First-principles data

HSE gives Cs<sub>2</sub>LiInBi<sub>2</sub> (Ibam, #72) a computed smallest direct gap of 0.89 eV. HSE gives SrRuH8 (P21/m) a computed smallest direct gap of 3.79 eV. anisotropic Eliashberg theory in PBEsol predicts that LiSc2Al (Fm-3m) has an anisotropic Eliashberg T<sub>c</sub> of 0.0 K. r²SCAN+rVV10 gives TiOF (P4/mmm) a volume per atom of 10.6 Å³/atom.